With r²SCAN, we obtain for Sc$_{2}$Ru$_{3}$Ga (space group Cmmm) an electron-phonon coupling parameter of 0.465 and an electron mean free path at 300 K of 6.042 nm.

With GGA-PBEsol, we obtain for RbTlAu$_{2}$Te$_{2}$ (space group C2/m) an ω$_{max}$(Γ) of the simulation cell of 154.1 1/cm.

Calculations on ordered GaTe$_{0.5}$S$_{0.5}$ (space group P$\bar{3}$m1) (+6.75% [1$\bar{1}$00]/[0001] shear strain) with DFT-LDA yield a calculated direct band gap of 0.503 eV.

With r²SCAN, we obtain for Hf$_{4}$ZnAlO$_{2}$ (space group P$\bar{6}$m2) a mass density of 11.33 g/cm^3, an avg. NN distance r$_{NN}$ of 2.448 Å, a lattice parameter a of 3.082 Å, a cell parameter along the c axis of 14.93 Å and a ⟨d$_{NN}$⟩ (O site, 6-fold coordination) of 2.304 Å.

Calculations on La4Pd2Zn2BC (space group I4/mmm) (-2.4% uniaxial strain along [100]) with PBEsol+DMFT yield a largest persistent d-electron local moment in the paramagnet of 0.042 Bohr magnetons, a highest instantaneous on-site magnetic moment of the d electrons of 0.846 Bohr magnetons and a QP mass enhancement of 1.005.

With HSE, we obtain for AuAgIn3Sn (space group Pmm2) (at 3 GPa) (remark: without LO-TO splitting) a highest-frequency Γ mode without LO–TO splitting of 161 1/cm.

Calculations on MgAl$_{2}$Te$_{4}$ (space group R$\bar{3}$m) with rev-vdW-DF2 yield a volume of 31.3 Å³/atom.

Calculations on ordered Sn$_{0.6}$Si$_{0.2}$Ge$_{0.2}$ (space group R3m) with PET-OMAD-S (machine-learned potential) yield a speed of sound (shear waves, polycrystal) of 2.076 km/s and a θ$_{D}$ from elastic constants of 224.6 K.

With PET-OMat-S (machine-learned potential), we obtain for CsVI$_{6}$ (space group C2/m) a formation energy of -0.72 eV atom⁻¹.

Calculations on Sr3ZnN2O (space group P4/mmm) with DFT-LDA (remark: without LO-TO splitting) yield a highest-frequency Γ mode without LO–TO splitting of 691 1/cm.

With r²SCAN, we obtain for Nb$_{2}$Al (space group P6$_{3}$/mmc) a volume of 17.2 Å³/atom.

Calculations on Ca$_{3}$AlGa$_{2}$Si$_{2}$NbO$_{14}$ (space group C2) (+1% axial strain in the [100] direction) with sX-LDA yield a calculated direct band gap of 5.381 eV.

With r²SCAN, we obtain for GeV$_{2}$C$_{2}$Sn (space group P3m1) an electronic DOS in a window of about ±0.2 eV centered on the Fermi energy of 0.719 states/eV per atom, a spin polarisation of the electronic states near the Fermi level of 69.69 % and a maximum atom-resolved spin moment of 1.781 Bohr magnetons.

With GGA-PBEsol, we obtain for SrCa$_{2}$LaRh (space group P4/mmm) a volume of 35.4 Å³/atom.

With HSE06+BSE, we obtain for ordered Ga$_{0.25}$Al$_{0.75}$N (space group Amm2) (biaxially strained by -1.5% in the (001) plane) a refractive index n at 589 nm with electron-hole interaction of 2.314.

With DFT-LDA, we obtain for Zr$_{2}$CrN (space group R$\bar{3}$m) (remark: doubtful: it includes the strain energy of another functional's geometry) a formation energy of -0.58 eV atom⁻¹.

Calculations on ordered PdAl$_{0.75}$In$_{1.25}$ (space group P$\bar{4}$3m) with GGA-PBEsol yield a formation energy of -0.43 eV atom⁻¹.

Calculations on WMo3 (space group Immm) with HSE yield an electronic DOS in a window of about ±0.4 eV centered on the Fermi energy of 0.432 states/eV per atom and an ω$_{max}$(Γ) of the simulation cell of 283.1 1/cm.

Calculations on CClN (space group Pmmn) (at 1.5 GPa) with GW (G₀W₀@PBE) yield a calculated direct band gap of 8.924 eV.

With PET-OMAD-S (machine-learned potential), we obtain for Sc$_{2}$AgGa (space group P4/mmm) a Voigt–Reuss–Hill shear modulus of 34.24 GPa, a Young's modulus (Voigt–Reuss–Hill average) of 90.39 GPa, an elastic stiffness c11 of 145.5 GPa, an elastic stiffness c12 of 30.73 GPa, an elastic stiffness c13 of 72.62 GPa and an elastic stiffness c33 of 110.9 GPa.

With BEEF-vdW, we obtain for Sr$_{4}$O$_{3}$ (space group P$\bar{4}$3m) a calculated bandgap energy of 0.54 eV.

With GGA-PBEsol, we obtain for FrRbK$_{2}$OI$_{2}$ (space group I4mm) a formation energy of -1.42 eV atom⁻¹.

Calculations on In$_{2}$SnCl$_{2}$Br$_{2}$ (space group C2/m) with rVV10 yield a mass density of 4.216 g/cm^3, an avg. NN distance r$_{NN}$ of 2.973 Å, a lattice parameter a of 16.33 Å, a unit-cell parameter b of 4.277 Å, a cell parameter along the c axis of 7.192 Å and a cell angle beta (conventional cell) of 114.8 deg.

With HSE, we obtain for ordered CdSe$_{0.5}$Te$_{0.5}$ (space group Pmmn) an electronic DOS in a window of about ±0.2 eV centered on the Fermi energy of 0.023 states/eV per atom.